Simulation summary

monoclinic Al2InN3 in Cm, neutral In vacancy (VIn) (site 2 of 2), 36-atom supercell, referenced to the pure elements by SevenNet-l3i5+D3(BJ) (machine-learned potential) -> E_f 6.40 eV
orthorhombic Zn2MgO3 in Cmc21, neutral Zn vacancy (VZn) (site 1 of 2), 24-atom supercell, referenced to the pure elements by SevenNet-0 (machine-learned potential) -> E_f 5.60 eV
LaGaSc2O6 in R3, neutral Sc vacancy (site 1 of 2), 40-atom cell, from the pure elements by r²SCAN (remark: doubtful: it includes the strain energy of another functional's geometry) -> E_f 13.14 eV
demicheleite-(I) (BiSI), neutral I vacancy (VI), 24-atom supercell, referenced to the pure elements by PBEsol -> E_f 2.09 eV